Task: estimate the TM result for CuGa2PS2 (space group I-4m2).
Answer: hole mass (harmonic mean over directions) 0.365 m_e

Q: What does optB88-vdW give for CB4Cl6O (space group R3m, No. 160) (at 1.5 gigapascals) (remark: doubtful)?
A: The hole mass (harmonic mean over directions) is 6.119 m_e.

Q: What does DFT (LDA) give for C6H6BrN (space group P21/m, No. 11) (at 1.5 gigapascals) (remark: doubtful)?
A: The hole mass (harmonic mean over directions) is 3.649 m_e.

Task: estimate the DFT (LDA) result for C4H6Cl10Si4 (space group P-1, No. 2).
Answer: hole mass (harmonic mean over directions) 2.135 m_e

Task: estimate the rVV10 result for CH3F (space group P21/c) (at 4 GPa) (remark: doubtful: the cells may differ in a second way, such as a distortion that only some of them made, so their differences needn't come from the stated change).
Answer: hole mass (harmonic mean over directions) 2.186 m_e

Q: What does DFT-PBEsol give for monoclinic Y2O3 (space group C2/m) (at 20 GPa)?
A: The hole mass (harmonic mean over directions) is 1.674 m_e and the median energy of the optical transitions is 9.372 eV.

Task: estimate the r2SCAN+rVV10 result for Sn5Se2I6 (space group C2/m, No. 12) (remark: doubtful).
Answer: hole mass (harmonic mean over directions) 0.928 m_e

Task: estimate the HSE06+D3(BJ) result for C2Sb2O6S2 (space group C2/c, No. 15) (at 6 gigapascals) (remark: doubtful).
Answer: hole mass (harmonic mean over directions) 1.342 m_e

Q: What does DFT-PBEsol give for Mg4MnSTe4 (space group I-4, No. 82)?
A: The hole mass (harmonic mean over directions) is 0.934 m_e and the largest spin moment on one atom is 4.178 μB.

Task: estimate the DFT-PBEsol result for KBaTeF (space group P4/nmm) (remark: doubtful).
Answer: hole mass (harmonic mean over directions) 1.034 m_e

Q: What does DFT (LDA) give for ordered MgSe0.125Te0.875 (space group Pmm2, No. 25) (+3% strain applied along the [010] axis)?
A: The hole mass (harmonic mean over directions) is 0.377 m_e.

Q: What does DFT-PBEsol give for Zn2TaN3 (space group C2/m, No. 12)?
A: The hole mass (harmonic mean over directions) is 0.515 m_e.

Task: estimate the r2SCAN+D3(BJ) result for C2N2Te3 (space group Pnma, No. 62) (ε_biax = +1.2% in the (100) plane) (remark: doubtful).
Answer: hole mass (harmonic mean over directions) 0.925 m_e

Q: What does DFT (r2SCAN) give for Si2CO6 (space group C222) (remark: doubtful)?
A: The hole mass (harmonic mean over directions) is 2.459 m_e.

Task: estimate the DFT (r2SCAN) result for La2Y3ScSe9 (space group P3m1).
Answer: hole mass (harmonic mean over directions) 0.462 m_e

Task: estimate the SCAN+rVV10 result for Ag2CdGeS3Se (space group Cm, No. 8).
Answer: hole mass (harmonic mean over directions) 0.316 m_e